TaCo5 (Cmmm, no. 65) / r2SCAN / Co–Co nearest-neighbor distance: 2.42 angstrom / d_NN(Ta–Co): 2.52 angstrom
V2Rh5Ge (Pbam, no. 55) / r2SCAN / d_NN(Rh–Ge): 2.48 angstrom / d_NN(V–Rh): 2.60 angstrom